HSE06 predicts that CuRhAl3 (space group P3m1) (remark: doubtful: it includes the strain energy of another functional's geometry) has an energy of mixing from Cu2Al3 and Rh2Al3 in the P-3m1 structure of -130.4 meV/atom.